Computed values

CaMg14Zr (P4/mmm), neutral Mg vacancy (site 2 of 5), 32-atom cell; r2SCAN-L; mean density of states in a window of roughly ±0.4 eV centred on E<sub>F</sub>: 0.605 states/eV per atom
Ni<sub>4</sub>Cu<sub>3</sub>Zn (I4/mmm), Ga-for-Zn substitution, substitution level 1/4; DFT-PBEsol; substitutional energy: -0.90 eV
Sr<sub>3</sub>Pd<sub>4</sub>Sb<sub>4</sub> (Immm), neutral missing Sb atom (5-fold site), 33-atom cell, chemical potentials of the pure elements; r2SCAN+SOC (remark: doubtful: it includes the strain energy of another functional's geometry); defect formation energy: 2.87 eV
HfAs(010) slab (Cmcm), thickness t = 9.7 Å; HSE12s; work function Φ: 4.47 eV